L21 CuAuZn₂, (110) surface, CuAuZn₂-terminated, with CuAuZn₂ beneath by DFT-r2SCAN → surface energy per unit area 1.10 J/m2
CaTa2O6 [C2/m], (010) surface, ending in CaTa2O6 over CaTa2O6, from the bulk band edges by DFT-r2SCAN → electron affinity (EA) 2.35 eV
diamond cubic elemental silicon, complex of a C interstitial defect and a substitutional Au atom by DFT-HSE06 (remark: Au_Si–C_i(+1) can rearrange into a lower defect; Au_Si–C_i can rearrange into a lower defect) → association energy for EF at the VBM (positive = bound) 1.11 eV
Ca2 O1 P2 Sr2 [I4/mmm, tetragonal], (103) surface, terminated by half a plane of Sr₂Ca, with P beneath, from the bulk band edges by DFT-r2SCAN → electron affinity (EA) 0.48 eV
SrNiSn3 [I4mm], (101) surface, ending in half a plane of Sr over Sn and Ni by DFT-r2SCAN → WF 2.94 eV
Gd-Cu-In compound GdCu₄In [F4̄3m, cubic], (111) surface, Gd-terminated, with Cu beneath and, on the other side, terminated by 3 Cu, with In beneath by DFT-r2SCAN → γ_avg 1.53 J/m2, average isotropic surface stress (positive = tensile) 1.4 N/m
MgMoTeO6 [P21212], Mo on Te's site, in the growth that favours it most by r2SCAN+rVV10 with HSE06 band edges (remark: further charges may be stable) → formation energy for EF in the middle of the band gap 1.90 eV
As3 Ge3 Rb1 [Pnma, orthorhombic], Te on the As site, Wyck. 4c, x/a = 0.12, y/b = 0.25, z/c = 0.42 by r2SCAN+rVV10 with HSE06 band edges (remark: further charges may be stable) → 300 K emission peak width (FWHM) for capture of a VBM hole by the -1 charge state 0.35 eV
CdZn₂S₃ (cadmium zinc sulfide) [Cc, monoclinic], Li on the Zn site, Wyckoff position 4a at (0.0, 0.25, 0.5), chemical potentials most favourable to the defect by r2SCAN with HSE06 band edges (remark: further charges may be stable) → formation energy for EF in the middle of the band gap 0.09 eV
Ag2 Hg1 S4 Si1 [I4̄2m, tetragonal], Al on the Si site, at the allowed chemical potentials that minimize its formation energy by r2SCAN with HSE06 band edges → formation energy for EF in the middle of the band gap 0.41 eV
MgO [Fm-3m], Li on Mg's site next to Li on Mg's site by DFT-r2SCAN → (0/−1) level relative to the valence band maximum 0.19 eV, (−1/−2) level relative to the valence band maximum 0.59 eV
baddeleyite-type hafnium dioxide, complex of Zr on the Hf site and W on the Hf site by DFT-r2SCAN → association energy for (W_{Hf}-Zr_{Hf})⁺² formed from W_{Hf}⁺² + Zr_{Hf}⁰ (positive = bound) 0.02 eV, association energy for (W_{Hf}-Zr_{Hf})⁺¹ formed from W_{Hf}⁺¹ + Zr_{Hf}⁰ (positive = bound) 0.01 eV, association energy for (W_{Hf}-Zr_{Hf})⁰ formed from W_{Hf}⁰ + Zr_{Hf}⁰ (positive = bound) 0.01 eV, association energy for (W_{Hf}-Zr_{Hf})⁻¹ formed from W_{Hf}⁻¹ + Zr_{Hf}⁰ (positive = bound) -0.17 eV
rock salt potassium hydride, Cu interstitial defect by DFT-HSE06 → (+3/+2) level relative to the valence band maximum 0.33 eV, (+3/+2) level's depth below the conduction band minimum 4.17 eV, (+2/+1) level relative to the valence band maximum 0.58 eV, (+2/+1) level's depth below the conduction band minimum 3.92 eV, (+1/−1) level relative to the valence band maximum 3.83 eV, (+1/−1) level's depth below the conduction band minimum 0.67 eV
antimony(III) sulfide [C2/m, monoclinic], Te on the Sb site, Wyckoff 4i, at 0.01 0 0.29 in direct coordinates by DFT-HSE06 → (+1/−1) level relative to the valence band maximum 1.05 eV, (+1/−1) level's depth below the conduction band minimum 0.71 eV, (−1/−3) level relative to the valence band maximum 1.25 eV, (−1/−3) level's depth below the conduction band minimum 0.51 eV
Mg3SeS2 [Immm], interstitial Se by r2SCAN with HSE06 band edges → unpaired electron count at charge +2 0.00, unpaired electron count at charge +1 1, unpaired electron count at charge 0 0.00
Ag1 As1 Rb2 S4 [P1̄, triclinic], (010) surface, Rb-terminated, with S beneath, from the bulk band edges by r2SCAN+rVV10 → electron affinity (EA) 2.26 eV